First-principles data

Calculations on lead metatantalate (PbTa2O6) (P4/mmm) ([001] axis strained uniaxially by +1.5%) with PBEsol yield a lowest optical-branch frequency at the BZ center (negative for an imaginary mode) of -43.32 cm⁻¹, a mean high-frequency relative permittivity of 6.096, a n∞ (orientational average) of 2.469 and a birefringence (ne − no) of -0.086.
With PBEsol, we obtain for BaZrAsPO8 (Cm) ((001)-plane biaxial strain: -2.4%) a lowest optical-branch frequency at the BZ center (negative for an imaginary mode) of -59.77 cm⁻¹, a mean high-frequency relative permittivity of 3.271 and a n∞ (orientational average) of 1.808.
Calculations on C15 NbCr2 (Fd-3m) (+1% biaxial strain in the (001) plane) with r²SCAN yield a lowest optical-branch frequency at the BZ center (negative for an imaginary mode) of 192.5 cm⁻¹.
With SevenNet-l3i5 (machine-learned potential), we obtain for Sc2Mn2Ni3Rh (Fmmm) a lowest optical-branch frequency at the BZ center (negative for an imaginary mode) of -93.18 cm⁻¹.